DFT results

Sr$_{2}$CaNbO$_{6}$ (P2$_{1}$/c), V$_{\mathrm{O}}$ (q = 0) defect (site 2 of 3), 40-atom cell, from the pure elements by DFT (r2SCAN) => defect formation enthalpy ΔH$_{f}$ -0.87 eV
Ti$_{2}$CrCo (Fm-3m), Nb$_{\mathrm{Ti}}$ defect, 1 in 16 by PBEsol+DMFT (remark: doubtful: the result may owe much to the strain of another method's geometry) => maximum dynamically screened moment of a d shell in the paramagnetic state 1.164 μB, largest instantaneous d-shell magnetic moment 2.242 μB
HgSn$_{3}$SbAs (P2$_{1}$/m) by MACE-MPA-0 (machine-learned potential) => polycrystalline shear modulus in the Voigt-Reuss-Hill approximation 11.30 GPa, polycrystalline Young's modulus (Hill) 30.41 GPa, Poisson's ratio (Voigt–Reuss–Hill average) 0.346, aggregate compressional wave velocity V$_{P}$ 2.533 km/s, polycrystalline shear wave velocity 1.230 km/s, Debye temperature derived from elastic moduli 135.6 K
Zr$_{2}$Sn (P4/nmm), (100) surface, 4.1 Å film by DFT (r2SCAN) => E$_{vac}$ − E$_{F}$ 3.73 eV
VCr3 (P4/mmm), neutral Cr vacancy (next to 8 Cr), 32-atom cell by r2SCAN+rVV10 => electronic density of states near the Fermi level (within about 0.4 eV) 0.734 states/eV per atom
Sc$_{4}$AsSe$_{4}$ (I4/m) by hybrid DFT (HSE06) => ΔE$_{f}$ -1.79 eV/atom
ZrNbSi (Pnma) by PET-OMAD-S (machine-learned potential) => incompressibility 142 GPa
KBrF$_{6}$ (R-3m), (11-20) surface, 3.8 Å film by optPBE-vdW => VBM depth below vacuum 8.37 eV